Calculated properties

formula	system	method	shortest bond from adsorbate N to surface Zr [Å]	shortest bond from adsorbate Zr to surface O [Å]	largest change in Zr-N bond length on adsorption [Å]	largest change in Zr-C bond length on adsorption [Å]	largest change in C-N bond length on adsorption [Å]
ZrCp(NMe2)3 adsorbed on hydroxylated monoclinic ZrO2(-111), with 4.5 bridging OH per nm²	associative (non-dissociative) adsorption at 0.75 nm⁻²	r2SCAN+rVV10	2.50	2.23	0.278	-0.049	0.025